DFT results

formula, symmetry, functional, polycrystalline shear wave velocity [km/s], ΘD (elastic) [K]
Ba3Ca3AsP5, R3, r²SCAN, 2.783, 297.6